Simulation summary

When the complex formed by a substitutional P impurity at the Si site and a substitutional vanadium impurity at the Si site in 4H-carborundum (P63mc, hexagonal) (4H polytype, charge 0, spin 1, on the quasi-cubic site of Si and the quasi-cubic site of Si, about C1 symmetry, nucleus: P with 4 C at 1.76 to 1.83 Å, part of the defect, 3.11 Å from the atom with the most spin) is calculated with PBEsol on HSE06 geometries (remark: the isotropic part lacks core polarization; in a test radical the isotropic part was over 25% off the all-electron value), the isotropic ³¹P hyperfine coupling a is 88.0 MHz and the axial ³¹P hyperfine coupling b (A∥ = a + 2b) is 2.41 MHz. When a vacancy of P next to interstitial H in zinc-blende GaP (F-43m) (charge +1, spin 1/2, about Cs symmetry, nucleus: P with 4 Ga at 2.35 to 2.38 Å, 2.37 Å from the atom with the most spin, mean of 2 alike) is calculated with hybrid DFT (HSE06) (remark: this charge is never the stable one; the isotropic part lacks core polarization), the isotropic ³¹P hyperfine coupling a is 46.6 MHz and the axial ³¹P hyperfine coupling b (A∥ = a + 2b) is 7.47 MHz. When P on In's site next to P on In's site in zinc-blende InP (F-43m) (charge +1, spin 1/2, about C1 symmetry, nucleus: P with 1 P at 2.23 Å and 3 In at 2.59 to 2.64 Å, 4.1 Å from the atom with the most spin) is calculated with hybrid DFT (HSE06) (remark: this charge is never the stable one; the isotropic part lacks core polarization), the isotropic ³¹P hyperfine coupling a is 87.0 MHz and the axial ³¹P hyperfine coupling b (A∥ = a + 2b) is 20.1 MHz.